Simulation summary

When RbClO3 in R3m is calculated with RPBE (remark: it relaxed far from the starting structure), the maximum Gamma-point phonon wavenumber with the LO-TO correction is 957 cm⁻¹. When perovskite ZrBaS3 is calculated with PBE+D3 (remark: of the electrons alone, at long wavelengths), the refractive index is 3.11 and the optical birefringence is 0.0380. When MnPb2O4 in P-421c is calculated with BEEF-vdW, the heat of formation is -1.42 eV atom⁻¹. We ran PBEsol on orthorhombic CaCl2 in Pnnm and found that its cell length a is 6.175 Å, its cell parameter along the b axis is 6.423 Å and its cell parameter along the c axis is 4.124 Å. As measured, it has a = 6.24, c = 4.2 Å (on the paper's own axes).